DD-PBE0 on HSE06 geometries gives a defect pair of Al at the Ge position and Al at the Ge position in alpha-quartz GeO2 (charge -1, spin 1/2, about C1 symmetry, nucleus: Ge with 4 O at 1.70 to 1.75 Å, 4.35 Å from the atom with the most spin) (remark: the isotropic part lacks core polarization) an isotropic ⁷³Ge hyperfine coupling a of 0.51 MHz and an axial ⁷³Ge hyperfine coupling b (A∥ = a + 2b) of -0.03 MHz.
HSE06 hybrid DFT gives interstitial Zn in zinc-blende SiGe in F-43m (an ordered alloy, charge +1, spin 1/2, about Td symmetry, nucleus: Ge with 4 Si at 2.40 Å, 4.81 Å from the atom with the most spin, mean of 4 alike) (remark: the isotropic part lacks core polarization) an isotropic ⁷³Ge hyperfine coupling a of -3.51 MHz and an axial ⁷³Ge hyperfine coupling b (A∥ = a + 2b) of -0.07 MHz.
PBEsol on HSE06 geometries predicts that a defect pair of substitutional S and substitutional B in diamond-cubic Ge in Fd-3m (at the measured lattice, charge 0, spin 1/2, about Cs symmetry, nucleus: Ge with 3 Ge at 2.42 to 2.43 Å, with the most spin) (remark: the isotropic part lacks core polarization) has an isotropic ⁷³Ge hyperfine coupling a of -73.3 MHz and an axial ⁷³Ge hyperfine coupling b (A∥ = a + 2b) of -14.0 MHz.
DD-PBE0 on HSE06 geometries predicts that a defect pair of Sn at the Si position and Ge at the Si position in low quartz (SiO2) (charge -1, spin 1/2, about C1 symmetry, nucleus: Ge with 4 O at 1.71 to 1.75 Å, part of the defect, 3.0 Å from the atom with the most spin) (remark: a lower, rearranged state exists; the isotropic part lacks core polarization) has an isotropic ⁷³Ge hyperfine coupling a of 7.41 MHz and an axial ⁷³Ge hyperfine coupling b (A∥ = a + 2b) of 0.37 MHz.
PBEsol on HSE06 geometries gives a defect pair of Li at the Ga position and Ge at the Ga position in wurtzite GaN in P6_3mc (charge 0, spin 1/2, about Cs symmetry, nucleus: Ge with 4 N at 1.83 to 1.89 Å, part of the defect, 5.12 Å from the atom with the most spin) (remark: the isotropic part lacks core polarization) an isotropic ⁷³Ge hyperfine coupling a of 0.19 MHz and an axial ⁷³Ge hyperfine coupling b (A∥ = a + 2b) of -0.10 MHz.
HSE06 hybrid DFT predicts that a defect pair of Mg at the Al position and Ge at the Al position in sapphire (Al2O3) (charge -1, spin 1/2, about C3 symmetry, nucleus: Ge with 6 O at 2.02 to 2.04 Å, part of the defect and with the most spin) (remark: this charge is never the stable one; the isotropic part lacks core polarization) has an isotropic ⁷³Ge hyperfine coupling a of -1591 MHz and an axial ⁷³Ge hyperfine coupling b (A∥ = a + 2b) of -2.33 MHz.
DD-PBE0 on HSE06 geometries predicts that a defect pair of Si on the N site and Ge at the Si position in beta-Si3N4 (charge +2, spin 1/2, on the N site with 3 Si at a mean 1.74 Å, about Cs symmetry, nucleus: Ge with 5 N at 2.50 to 2.87 Å and 3 Si at 2.50 to 2.83 Å, part of the defect and with the most spin) (remark: the isotropic part lacks core polarization) has an isotropic ⁷³Ge hyperfine coupling a of 22.9 MHz and an axial ⁷³Ge hyperfine coupling b (A∥ = a + 2b) of -20.7 MHz.
HSE06 hybrid DFT gives Ge on Ga's site next to Zn on Ga's site in β-Ga2O3 in C2/m (charge +1, spin 1/2, on the Ga site with 4 O at a mean 1.84 Å and the Ga site with 4 O at a mean 1.84 Å, about C1 symmetry, nucleus: Ge with 4 O at 1.74 to 1.78 Å, part of the defect, 4.73 Å from the atom with the most spin) (remark: the isotropic part lacks core polarization) an isotropic ⁷³Ge hyperfine coupling a of 0.12 MHz and an axial ⁷³Ge hyperfine coupling b (A∥ = a + 2b) of -0.02 MHz.